DFT results

According to PBE, ZrTi2NbSi8 (space group Pm) (-2% uniaxial strain along [100]) has a density of states within about 0.4 eV of the Fermi level of 0.354 states/eV per atom, an energy relative to the unstrained cell of 3.762 meV/atom and a uniaxial stress, positive in tension of -4.042 GPa.
At the r²SCAN level, RuCoNi2Si8 (space group R3m) (at 6 GPa) shows a density of states within about 0.4 eV of the Fermi level of 0.230 states/eV per atom.
According to PBE, Ru5Co3Al8 (space group Pmmm) has a density of states within about 0.4 eV of the Fermi level of 0.597 states/eV per atom.
According to r²SCAN, Ti2Ni2GeSi (space group P21/m) (remark: doubtful: the average over energy may be far from the value at the Fermi level itself, and can even change the other way) has a density of states within about 0.4 eV of the Fermi level of 0.485 states/eV per atom.
According to r²SCAN, Sn3Pb3C4Ge2 (space group P3m1) (at 1.5 GPa) has a density of states within about 0.4 eV of the Fermi level of 0.183 states/eV per atom.
At the PBEsol level, Ni12LiAl3 (space group P4/mmm) shows a density of states within about 0.4 eV of the Fermi level of 0.973 states/eV per atom, a spin polarisation near the Fermi level of -35.14 % and a largest spin moment on one atom of 0.526 μB.
At the LDA level, MnRu2Al (space group I4/mmm) (-3% biaxial strain in the (001) plane, other dimensions held) shows a density of states within about 0.4 eV of the Fermi level of 0.456 states/eV per atom and a largest spin moment on one atom of 2.224 μB.
At the PBEsol level, BaMo6S8 (space group R-3) (+1.6% biaxial strain in the (0001) plane, other dimensions held) (remark: doubtful) shows a density of states within about 0.4 eV of the Fermi level of 0.487 states/eV per atom.
At the WC level, alpha-MoGe2 (+3% uniaxial strain along [001]) shows a density of states within about 0.4 eV of the Fermi level of 0.166 states/eV per atom.
At the PBE level, HfTi3Si8 (space group Imm2) (+4.5% shear strain between [001] and [010]) shows a density of states within about 0.4 eV of the Fermi level of 0.297 states/eV per atom, an energy relative to the unstrained cell of 11.09 meV/atom and a shear stress of 5.221 GPa.
At the optB88-vdW level, Ti3W3Al2C4 (space group P-3m1) (-0.75% biaxial strain in the (10-10) plane) shows a density of states within about 0.4 eV of the Fermi level of 0.353 states/eV per atom.
According to LDA, Mn2OS (space group R-3m) (no spin) has a density of states within about 0.4 eV of the Fermi level of 1.113 states/eV per atom and an energy relative to the ferromagnetic start of 616.9 meV per Mn atom.
At the PBE level, Zr2Ni2ZnGe (space group Amm2) (-2% uniaxial strain along [010]) shows a density of states within about 0.4 eV of the Fermi level of 0.980 states/eV per atom, a spin polarisation near the Fermi level of 7.73 %, a largest spin moment on one atom of 0.304 μB, an energy relative to the unstrained cell of 3.656 meV/atom and a uniaxial stress, positive in tension of -3.788 GPa.
According to r²SCAN, Co3S4 (space group Fd-3m) (+2% biaxial strain in the (001) plane) has a density of states within about 0.4 eV of the Fermi level of 0.660 states/eV per atom.
According to r2SCAN+D3(BJ), W2TiMoSe8 (space group Pmm2) has a density of states within about 0.4 eV of the Fermi level of 0.244 states/eV per atom.
At the PBE level, SrAl3Ga (space group Cccm) shows a density of states within about 0.4 eV of the Fermi level of 0.270 states/eV per atom and an energy relative to the I-4m2 order of -2.541 meV/atom.
According to PBEsol, Ta2NbN3 (space group P3m1) has a density of states within about 0.4 eV of the Fermi level of 0.289 states/eV per atom.
According to PBE, beta-Fe2PO5 (remark: doubtful) has a density of states within about 0.4 eV of the Fermi level of 0.257 states/eV per atom.
According to PBEsol, thiospinel CuTi2S4 (at 1.5 GPa) has a density of states within about 0.4 eV of the Fermi level of 0.503 states/eV per atom.
According to PBE, Ta5W2C7 (space group R-3m) has a density of states within about 0.4 eV of the Fermi level of 0.367 states/eV per atom, a shear modulus (Hill average) of 195.8 GPa, a Young's modulus (Hill average) of 491.4 GPa, an elastic constant C11 of 592.1 GPa, an elastic constant C12 of 189.8 GPa and an elastic constant C13 of 220.4 GPa.
At the optB88-vdW level, VB2 (space group P63/mmc) (at 8 GPa) shows a density of states within about 0.4 eV of the Fermi level of 0.226 states/eV per atom.
At the LAK level, Pt2RhCu9 (space group P4/mmm) shows a density of states within about 0.4 eV of the Fermi level of 0.487 states/eV per atom.
According to PBEsol, CoNi2RhAl4 (space group Pmmm) has a density of states within about 0.4 eV of the Fermi level of 0.493 states/eV per atom.
According to rev-vdW-DF2, InGe2TaTe8 (space group Cm) has a density of states within about 0.4 eV of the Fermi level of 0.365 states/eV per atom.